DFT results

| formula | space group | system | functional | E_surf [J/m2] |
|---|---|---|---|---|
| Mn8 Ti3 Zr1 (10-12) surface | P3m1 | NSP calculation | PBEsol | 3.21 |